Calculated properties

Ce1 Fe1 Ir1 P2 (I-4m2, tetragonal) (keeping the CeFeCoP2 lattice) was studied in DFT (PBE), where its average nearest-neighbor distance ⟨dNN⟩ equals 2.411 Å and its average distance from the Ir site to its 4 nearest neighbors equals 2.267 Å.
In5PAs4 (R3m) (+3.38% shear strain between [11-20] and [1-100]) was studied in DFT (PBEsol), where its average nearest-neighbor distance ⟨dNN⟩ equals 2.600 Å, its minimum distance from As to its nearest neighbors equals 2.616 Å and its largest As–ligand distance in the first coordination shell equals 2.639 Å.
Cs2HgGeCl6 (Amm2) (+1.5% uniaxial strain along [001], other dimensions held) was studied in DFT (PBEsol), where its average nearest-neighbor distance ⟨dNN⟩ equals 2.767 Å, its minimum distance from Cl to its nearest neighbors equals 2.381 Å and its largest Cl–ligand distance in the first coordination shell equals 2.676 Å.
B2 Co1 Fe1 (Pmn2_1, orthorhombic) (+1.5% biaxial (001) strain at constant perpendicular cell length) was studied in DFT (PBE), where its average nearest-neighbor distance ⟨dNN⟩ equals 1.971 Å, its minimum distance from B to its nearest neighbors equals 1.825 Å and its largest B–ligand distance in the first coordination shell equals 1.825 Å.
Within DFT (PBEsol), a freestanding sheet of Mo1 Nb1 Se4 (both in-plane lattice constants changed by +0.8%) is found to have an average nearest-neighbor distance ⟨dNN⟩ of 2.543 Å, a thickness between the outermost atoms of 3.345 Å, a minimum distance from Mo to its nearest neighbors of 2.535 Å and a largest Mo–ligand distance in the first coordination shell of 2.543 Å.
Within DFT (PBE), B2 MnZn (+1.6% biaxial (001) strain at constant perpendicular cell length) is found to have an average nearest-neighbor distance ⟨dNN⟩ of 2.645 Å, a minimum distance from Zn to its nearest neighbors of 2.645 Å and a largest Zn–ligand distance in the first coordination shell of 2.645 Å.
Within DFT (r2SCAN), Mo1 Si1 Zr1 (P-62m, hexagonal) (keeping the ZrRuSi lattice) is found to have an average nearest-neighbor distance ⟨dNN⟩ of 2.588 Å and an average distance from the Mo site to its 12 nearest neighbors of 2.820 Å.
Fe4 Ni3 Pt1 (C2/m, monoclinic) (+1.5% biaxial (001) strain at constant perpendicular cell length) was studied in DFT (PBE), where its average nearest-neighbor distance ⟨dNN⟩ equals 2.519 Å, its minimum distance from Fe to its nearest neighbors equals 2.492 Å and its largest Fe–ligand distance in the first coordination shell equals 2.676 Å.